Cu₂Mg₂Ba₃Sb₄ (P3̄m1) by vdW-DF3-opt2 => calculated minimum direct energy gap 0.680 eV
Zn₂HgCdSe₄ (Pm) by HSE => calculated minimum direct energy gap 1.275 eV
C₁₈H₁₆S₂ (P2₁/c), at 4.5 GPa by r2SCAN+D3(BJ) => calculated minimum direct energy gap 2.635 eV
Al4BPAs4 (Imm2) by evGW0@r2SCAN => calculated minimum direct energy gap 1.558 eV
lead metatantalate (PbTa₂O₆) (P4/mmm) by HSE => calculated minimum direct energy gap 3.857 eV, isotropic shear modulus μ (Hill approximation) 99.26 GPa, Young's modulus E in the Hill approximation 259.6 GPa, elastic stiffness coefficient c11 457.9 GPa, elastic stiffness coefficient c12 82.90 GPa, elastic stiffness coefficient c13 134.4 GPa
silver aluminum telluride (AgAlTe₂) (I4̄2d), under biaxial strain of +3% in the (100) plane by HSE => calculated minimum direct energy gap 1.954 eV, reciprocal of the direction-averaged inverse hole effective mass 0.304 mₑ, ΔE vs. the undeformed cell 8.747 meV atom⁻¹, mean in-plane normal stress in the tension-positive convention 1.498 GPa [experiment: unstrained AgAlTe2 (chalcopyrite, I-42d): band gap 2.2 eV]
Au₂KP (I4̄2d), under biaxial strain of +0.75% in the (001) plane by TPSS (remark: doubtful) => calculated minimum direct energy gap 0.920 eV
In3Se2S (P3m1), at 6 GPa by r2SCAN+D3(BJ) => calculated minimum direct energy gap 1.192 eV
BiYNa₂O₄ (P2/m) by HSE => calculated minimum direct energy gap 3.443 eV, reciprocal of the direction-averaged inverse hole effective mass 0.987 mₑ
CI2OS (P21/c) by HSE06+D3(BJ) => calculated minimum direct energy gap 3.029 eV, reciprocal of the direction-averaged inverse hole effective mass 1.550 mₑ, isotropic shear modulus μ (Hill approximation) 5.29 GPa, Young's modulus E in the Hill approximation 13.30 GPa, VRH Poisson's ratio 0.258
BiNa₂CsSe₄ (I4̄2m) by RS-DDH => calculated minimum direct energy gap 1.812 eV
NbAlF₈ (Amm2) by HSE => calculated minimum direct energy gap 6.362 eV
AgNCO (P2₁/m), at 4.5 GPa by TPSSh => calculated minimum direct energy gap 4.018 eV
Al4CO4 (Cmc21) by M06-HF => calculated minimum direct energy gap 10.34 eV
zinc silicon nitride (ZnSiN₂) (R3m), cell parameters taken from ZnGeN₂ by HSE => calculated minimum direct energy gap 1.464 eV
sodium disulfide (NaS) (Cmce), strained +2.25% in shear between [100] and [010] by HSE => calculated minimum direct energy gap 3.088 eV, reciprocal of the direction-averaged inverse hole effective mass 1.470 mₑ, ΔE vs. the undeformed cell 0.256 meV atom⁻¹, shearing stress (τ) 0.163 GPa
Cs2Na2HgSb2 (R-3m) by DD-RSH-CAM => calculated minimum direct energy gap 1.747 eV
HgNiC₆N₆ (Fm3̄m), cell parameters taken from NiZnC₆N₆ by HSE => calculated minimum direct energy gap 4.431 eV
C₆H₆N₂O₄Se (Cc) by HSE06+D3 => calculated minimum direct energy gap 3.908 eV
Hf₂Ba₃S₇ (I4/mmm), strained +3.6% in shear between [110] and [001] by r²SCAN => calculated minimum direct energy gap 1.293 eV
indium(III) oxide (In₂O₃) (Cmc2₁), under biaxial strain of -3% in the (001) plane by HSE => calculated minimum direct energy gap 2.803 eV, reciprocal of the direction-averaged inverse hole effective mass 2.419 mₑ, ΔE vs. the undeformed cell 11.56 meV atom⁻¹, mean in-plane normal stress in the tension-positive convention -3.025 GPa [experiment: unstrained In2O3 (cubic, Ia-3): band gap 2.8 eV]
Al₅B₂P₂As₅ (R3m), under biaxial strain of +3% in the (0001) plane by r²SCAN => calculated minimum direct energy gap 0.513 eV
SiSeS (Pm) by DSH => calculated minimum direct energy gap 4.666 eV
Ga₈AsP₃Sb₄ (C2) by HSE => calculated minimum direct energy gap 1.441 eV
InAl2GaAs2P2 (Cm) by B3LYP => calculated minimum direct energy gap 2.037 eV, median optical transition energy E_med 5.507 eV
zirconium germanate (ZrGeO₄) (P4/nbm), under biaxial strain of +1% in the (001) plane by DSH => calculated minimum direct energy gap 6.486 eV
mercury selenide (HgSe) (R3m) by B3LYP (remark: doubtful: the k-mesh, or the interpolation on it, may be too coarse) => calculated minimum direct energy gap 0.367 eV [experiment: HgSe (F-43m): band gap 0.0 eV (zero-gap material)]
SbAs₃Te₆ (P2₁/m) by HSEsol => calculated minimum direct energy gap 0.796 eV
TlScS₂ (R3̄m) by HISS => calculated minimum direct energy gap 3.082 eV, reciprocal of the direction-averaged inverse hole effective mass 0.317 mₑ
Y₂SeO₆ (I4̄2m), under biaxial strain of -1% in the (110) plane by GGA-PBEsol => calculated minimum direct energy gap 3.810 eV
Mo3S5Se (R3) by mBEEF => calculated minimum direct energy gap 0.724 eV
C₆H₃I₂NSe₃ (P1̄) by GW (G0W0@HSE06) => calculated minimum direct energy gap 1.867 eV